DFT results

Formula  Symmetry  Method  Result  experimental value
zinc-blende AlP  F-43m  PBEsol  Poisson's ratio (Hill average) 0.276; Vickers hardness (empirical estimate) 6.911 GPa; longitudinal speed of sound in a polycrystal 7.934 km/s; transverse speed of sound in a polycrystal 4.413 km/s; elastic Debye temperature 534.8 K  microindentation hardness 5.5 GPa, Debye temperature 687 K (300 K)
YGa3  Pm-3m  LDA  Poisson's ratio (Hill average) 0.263; longitudinal speed of sound in a polycrystal 4.550 km/s; transverse speed of sound in a polycrystal 2.580 km/s; elastic Debye temperature 325.3 K  -
OTi  Pm-3m  AM05  Poisson's ratio (Hill average) 0.381; longitudinal speed of sound in a polycrystal 7.911 km/s; transverse speed of sound in a polycrystal 3.473 km/s; elastic Debye temperature 525.0 K  OTi (phase not stated): Debye temperature 410 K
half-Heusler PdSnTi  -  optB88-vdW  Poisson's ratio (Hill average) 0.330; longitudinal speed of sound in a polycrystal 4.811 km/s; transverse speed of sound in a polycrystal 2.425 km/s; elastic Debye temperature 296.8 K  -